Computed values

Calculations on Pb2CuO2Cl2 (I4/mmm) with r²SCAN+U+rVV10 yield an electron occupation of the 2p subshell per oxygen atom of 5.0, an occupied O 2p band center relative to the valence band maximum of -2.38 eV, an electron occupation of the 3p subshell per chlorine atom of 5.5 and an occupied Cl 3p band center relative to the valence band maximum of -2.25 eV.
Calculations on UPdIn (P-62m) with DFT (r2SCAN) yield an electron occupation of the 5s subshell per indium atom of 1.1, an occupied In 5s band center relative to the Fermi level of -5.79 eV, an electron occupation of the 5p subshell per indium atom of 2.0 and an occupied In 5p band center relative to the Fermi level of -2.45 eV.
With DFT (r2SCAN), we obtain for Ba4CuNb3O12 (Im-3m) an electron occupation of the 2p subshell per oxygen atom of 5.0 and an occupied O 2p band center relative to the valence band maximum of -5.01 eV.
Calculations on Na4InRh3O8 (R-3m) with DFT (r2SCAN) yield an electron occupation of the 5s subshell per indium atom of 0.6, an occupied In 5s band center relative to the valence band maximum of -5.63 eV, an electron occupation of the 5p subshell per indium atom of 0.7, an occupied In 5p band center relative to the valence band maximum of -5.00 eV, an electron occupation of the 4d subshell per rhodium atom of 7.4 and an occupied Rh 4d band center relative to the valence band maximum of -2.19 eV.
With DFT (r2SCAN), we obtain for LuAu3Al7 (R-3c) an electron occupation of the 3p subshell per aluminum atom of 2.3 and an occupied Al 3p band center relative to the Fermi level of -3.93 eV.
With r²SCAN+rVV10, we obtain for C7H8CuIN2O2 (P-1) an electron occupation of the 2p subshell per nitrogen atom of 3.6, an occupied N 2p band center relative to the valence band maximum of -5.96 eV, an electron occupation of the 1s subshell per hydrogen atom of 0.6, an occupied H 1s band center relative to the valence band maximum of -7.17 eV, an electron occupation of the 3d subshell per copper atom of 9.8 and an occupied Cu 3d band center relative to the valence band maximum of -1.20 eV.
With DFT (r2SCAN), we obtain for AgBiO2 (P63/mmc) an electron occupation of the 4d subshell per silver atom of 9.7, an occupied Ag 4d band center relative to the valence band maximum of -3.33 eV, an electron occupation of the 6s subshell per bismuth atom of 1.8, an occupied Bi 6s band center relative to the valence band maximum of -9.13 eV, an electron occupation of the 6p subshell per bismuth atom of 1.3 and an occupied Bi 6p band center relative to the valence band maximum of -4.66 eV.
Calculations on Ba3NiRuIrO9 (P-3m1) with r²SCAN+U yield an electron occupation of the 5d subshell per iridium atom of 6.4, an occupied Ir 5d band center relative to the Fermi level of -4.74 eV, an electron occupation of the 2p subshell per oxygen atom of 5.0 and an occupied O 2p band center relative to the Fermi level of -3.82 eV.
Calculations on Pd8SnAs2 (P-1) with DFT (r2SCAN) yield an electron occupation of the 4s subshell per arsenic atom of 1.6, an occupied As 4s band center relative to the Fermi level of -11.97 eV, an electron occupation of the 4p subshell per arsenic atom of 3.4 and an occupied As 4p band center relative to the Fermi level of -4.79 eV.
Calculations on AgMn3(BO3)4 (R32) with r²SCAN+U yield an electron occupation of the 2p subshell per oxygen atom of 4.9 and an occupied O 2p band center relative to the Fermi level of -4.56 eV.
With DFT (r2SCAN), we obtain for Mg2Ni2Sn (C2/c) an electron occupation of the 3d subshell per nickel atom of 9.1, an occupied Ni 3d band center relative to the Fermi level of -1.76 eV, an electron occupation of the 5s subshell per tin atom of 1.6, an occupied Sn 5s band center relative to the Fermi level of -8.19 eV, an electron occupation of the 5p subshell per tin atom of 3.7 and an occupied Sn 5p band center relative to the Fermi level of -3.66 eV.
With DFT (r2SCAN), we obtain for Dy2(CO3)3 (I213) an electron occupation of the 5d subshell per dysprosium atom of 1.1, an occupied Dy 5d band center relative to the valence band maximum of -3.02 eV, an electron occupation of the 2p subshell per carbon atom of 1.4, an occupied C 2p band center relative to the valence band maximum of -5.25 eV, an electron occupation of the 2p subshell per oxygen atom of 4.7 and an occupied O 2p band center relative to the valence band maximum of -2.52 eV.